DFT results

Task: estimate the r2SCAN result for Cu₆BiPS₈ (F4̄3m).
Answer: cell volume per atom 18.8 Å3/atom

Q: What does PBEsol give for ZrNi₂Si₆ (zirconium nickel silicide) (Immm)?
A: The cell volume per atom is 14.6 Å3/atom.